First-principles data

r2SCAN on HSE06 geometries predicts that the lithium–lithium complex ($\mathrm{Li_{i}}$–$\mathrm{Li_{Ga}}$) in hexagonal gallium nitride (charge +1, spin 1, about Cs symmetry, nucleus: Li with 4 N at 1.96 to 2.15 Å, 1 Li at 2.09 Å and 3 Ga at 2.48 to 2.51 Å, part of the defect, 2.0 Å from the atom with the most spin) has a ⁷Li Fermi contact coupling A$_{iso}$ of 2.87 MHz, an anisotropic ⁷Li hyperfine constant b (A∥ = a + 2b) of 1.75 MHz, a ⁷Li quadrupolar coupling constant C$_Q$ of 0.21 MHz and a site spin magnetisation (Voronoi-cell integration) of 0.031 electrons.

HSE06 predicts that the tungsten–lithium complex ($\mathrm{W_{In}}$–$\mathrm{Li_{Zn}}$) in InGaZnO$_4$ (IGZO) (space group P2/m) (Ga and Zn ordered in rows, charge 0, spin 1, on the In site with 6 O at a mean 2.19 Å, about C1 symmetry, nucleus: Li with 4 O at 1.96 to 2.05 Å, part of the defect, 3.51 Å from the atom with the most spin) (remark: sensitive to the k-mesh) has a ⁷Li Fermi contact coupling A$_{iso}$ of 0.32 MHz, an anisotropic ⁷Li hyperfine constant b (A∥ = a + 2b) of 0.68 MHz, a ⁷Li quadrupolar coupling constant C$_Q$ of -0.07 MHz and a site spin magnetisation (Voronoi-cell integration) of 0.001 electrons.

DD-PBE0 on HSE06 geometries predicts that the magnesium–lithium complex ($\mathrm{Mg_{Al}}$–$\mathrm{Li_{Al}}$) in wurtzite aluminum nitride (charge -1, spin 1, about Cs symmetry, nucleus: Li with 4 N at 1.92 to 2.23 Å, part of the defect, 2.15 Å from the atom with the most spin) has a ⁷Li Fermi contact coupling A$_{iso}$ of -3.99 MHz, an anisotropic ⁷Li hyperfine constant b (A∥ = a + 2b) of -1.74 MHz, a ⁷Li quadrupolar coupling constant C$_Q$ of 0.39 MHz and a site spin magnetisation (Voronoi-cell integration) of 0.071 electrons.

r2SCAN on HSE06 geometries predicts that the lithium–copper complex ($\mathrm{Li_{Zn}}$–$\mathrm{Cu_{Zn}}$) in wurtzite zinc oxide (space group P6$_3$mc) (charge -1, spin 1/2, about Cs symmetry, nucleus: Li with 4 O at 1.96 to 2.03 Å, part of the defect, 3.12 Å from the atom with the most spin) has a ⁷Li Fermi contact coupling A$_{iso}$ of -0.04 MHz, an anisotropic ⁷Li hyperfine constant b (A∥ = a + 2b) of 1.03 MHz, a ⁷Li quadrupolar coupling constant C$_Q$ of -0.04 MHz and a site spin magnetisation (Voronoi-cell integration) of 0.002 electrons.

HSE06 predicts that the lithium–lithium complex ($\mathrm{Li_{Mg}}$–$\mathrm{Li_{Mg}}$) in MgO (magnesium oxide) (space group Fm$\bar{3}$m) (charge -1, spin 1/2, about C2v symmetry, nucleus: Li with 5 O at 2.02 to 2.19 Å, part of the defect, 2.33 Å from the atom with the most spin, mean of 2 alike) (remark: HSE06, which gave the structure, may spread the hole too far) has a ⁷Li Fermi contact coupling A$_{iso}$ of -3.56 MHz, an anisotropic ⁷Li hyperfine constant b (A∥ = a + 2b) of 1.82 MHz, a ⁷Li quadrupolar coupling constant C$_Q$ of -0.06 MHz and a site spin magnetisation (Voronoi-cell integration) of -0.001 electrons.

r2SCAN on HSE06 geometries predicts that the lithium–aluminum complex ($\mathrm{Li_{Ga}}$–$\mathrm{Al_{Ga}}$) in monoclinic gallium(III) oxide (charge 0, spin 1, on the Ga site with 4 O at a mean 1.84 Å and the Ga site with 6 O at a mean 2.00 Å, about C1 symmetry, nucleus: Li with 4 O at 1.84 to 1.98 Å, part of the defect, 1.96 Å from the atom with the most spin) has a ⁷Li Fermi contact coupling A$_{iso}$ of -2.94 MHz, an anisotropic ⁷Li hyperfine constant b (A∥ = a + 2b) of -0.94 MHz, a ⁷Li quadrupolar coupling constant C$_Q$ of 0.25 MHz and a site spin magnetisation (Voronoi-cell integration) of -0.009 electrons.